Within DFT (PBEsol), manganese substituting for silicon in Ge3Si [R-3] (on 1 of 16 sublattice sites) is found to have a density of states within about 0.4 eV of the Fermi energy of 0.201 states/eV per atom, a spin polarisation near the Fermi level of -4.79 %, a net spin magnetic moment per cell of 3.554 Bohr magnetons and a largest atomic spin magnetic moment of 2.983 Bohr magnetons.
Ti3Nb3Ge4 [Amm2] was studied in DFT (PBEsol), where its density of states within about 0.4 eV of the Fermi energy equals 0.449 states/eV per atom.
Within vdW-DF-cx, MoNiP [Pnma] is found to have a density of states within about 0.4 eV of the Fermi energy of 0.754 states/eV per atom.
Within LAK, Ta12RhAuSb2 [Pmm2] is found to have a density of states within about 0.4 eV of the Fermi energy of 0.703 states/eV per atom.